melt-quenched amorphous Co70Si18B12 (at.%)
functional: r²SCAN
remark: a learned potential made the glass
ρ: 7.700 g/cm3
mean coordination number (MCN): 12.11
average bond length: 2.440 angstrom
formation energy relative to the pure elements: -0.088 eV per atom

amorphous ZrO2, Cl on O's site, mean over sites
functional: r²SCAN
remark: the same calculation in HSE06 failed its lab check; a learned potential made the glass
donor level (+/0) above Ev: 3.61 eV
acceptor level (0/−) above Ev: 3.76 eV
transition level (+/−) above Ev: 3.69 eV

glassy Ta28.57O71.43 (at.%), Mg(i) defect
functional: HSE
remark: this method failed its lab check; a learned potential made the glass; the carrier often lies away from the defect
standard deviation of the thermodynamic transition level ε(+2/+1) with respect to the VBM, over sites: 0.17 eV
standard deviation of the thermodynamic transition level ε(+1/0) with respect to the VBM, over sites: 0.23 eV
standard deviation of the thermodynamic transition level ε(+2/0) with respect to the VBM, over sites: 0.19 eV

amorphous Hf49Al40Zn11 oxide
functional: r2SCAN+rVV10
remark: a learned potential made the glass
glass-limit thermal conductivity at room temperature from Cahill's formula: 1.1 W m-1 K-1
Cahill-Pohl minimum thermal conductivity at high temperature: 1.2 W m-1 K-1
compressional wave velocity: 5.41 km/s
vT: 2.86 km/s

glassy As35Sb14Se51 (at.%)
functional: a learned potential
ρ: 4.578 g/cm3
total atom concentration: 32.997 atoms/nm³
average CN: 2.542

glassy (Ta2O5)0.471(TiO2)0.529
functional: r2SCAN+rVV10
remark: a learned potential made the glass
ρ: 6.571 g/cm3
Young's modulus of elasticity: 98.317 GPa
mean cationic coordination number ⟨CN⟩: 5.674
average bond length: 1.956 angstrom
formation energy relative to the pure elements: -3.100 eV per atom

glassy Ge18As28Se54 (at.%)
functional: r2SCAN with HSE06's shift
remark: a learned potential made the glass
n(1550 nm): 2.788

glassy (SiO2)0.641(CaO)0.254(B2O3)0.066(Al2O3)0.039
functional: r2SCAN with HSE06's shift
remark: a learned potential made the glass
calculated E_Tauc: 6.829 eV
n(633 nm): 1.547

glassy (TiO2)0.718(Ta2O5)0.16(Bi2O3)0.122
functional: r2SCAN+rVV10
remark: a learned potential made the glass; this method failed its lab check; its conductivities tend to be low
harmonic (Allen-Feldman) thermal conductivity at 100 K: 0.380 W m-1 K-1
harmonic (Allen-Feldman) thermal conductivity at 150 K: 0.542 W m-1 K-1
harmonic (Allen-Feldman) thermal conductivity at 200 K: 0.662 W m-1 K-1
harmonic (Allen-Feldman) thermal conductivity at 250 K: 0.750 W m-1 K-1
harmonic (Allen-Feldman) thermal conductivity at 400 K: 0.895 W m-1 K-1
harmonic (Allen-Feldman) thermal conductivity at 500 K: 0.942 W m-1 K-1

glassy (Y2O3)0.342(SiO2)0.43(ZrO2)0.228
functional: r2SCAN with HSE06's shift
remark: a learned potential made the glass
calculated E_Tauc: 5.701 eV
n(633 nm): 1.874

amorphous Si75Zr16Mg9 oxide
functional: r2SCAN with HSE06's shift
remark: a learned potential made the glass
calculated E_Tauc: 5.737 eV
n(633 nm): 1.583

glassy Ge14Te16Se23S47 (at.%)
functional: r2SCAN+rVV10
remark: a learned potential made the glass; this method failed its lab check; its conductivities tend to be low
thermal conductivity at room temperature from Allen-Feldman theory: 0.136 W m-1 K-1
thermal diffusivity coefficient at room temperature: 0.105 mm²/s